First-principles data

Sr2Te3O8 [C2/c]
functional: r2SCAN meta-GGA
elastic stiffness constant C11: 52.4 GPa
elastic stiffness constant C12: 17.2 GPa
elastic stiffness constant C13: 2.4 GPa
elastic stiffness constant C22: 36.5 GPa
elastic stiffness constant C23: 5.3 GPa
elastic stiffness constant C33: 40.2 GPa

PbKCl3 [Cmcm]
functional: r2SCAN+rVV10
average K Bader charge: 0.87 e
average Pb Bader charge: 1.32 e
average Cl Bader charge: -0.73 e

YTi2Ge2 [I4/mmm]
functional: r2SCAN meta-GGA
interband part of Im ε(ω) at a photon energy of 0.5 eV: 24
interband part of Im ε(ω) at a photon energy of 0.75 eV: 20
interband part of Im ε(ω) at a photon energy of 1 eV: 21
interband part of Im ε(ω) at a photon energy of 1.25 eV: 19
interband part of Im ε(ω) at a photon energy of 1.5 eV: 17
interband part of Im ε(ω) at a photon energy of 2 eV: 19

KTlOsF6 [C2]
functional: r2SCAN meta-GGA
mean combined spin moment of each Os atom and the polarization it induces: 2 μB